## InGaZnO4 (amorphous, low density, 5.24 g/cm³), O atom (bonded to 1 In and 2 Zn; 3.96 Å from the defect) at interstitial H (charge -1; as a hydroxyl; nearest metals Zn at 2.4 Å, Zn at 2.5 Å, Zn at 2.6 Å, In at 3.1 Å and Ga at 3.3 Å)
r2SCAN results
remark: not checked against measurements; a learned potential made the glass; metals trap two of the electrons, and in HSE06 such forms are almost never as stable as charge +1; includes a lasting rearrangement of the glass; without the cell's charged background, about 0.2 eV higher per unit of positive charge; with the core hole its sign may differ
O 1s XPS binding energy shift (initial-state approximation) referenced to the mean of all O sites in the defect-free film: -0.78 eV
O 1s BE shift (initial state only, same atom, defective minus pristine): 0.16 eV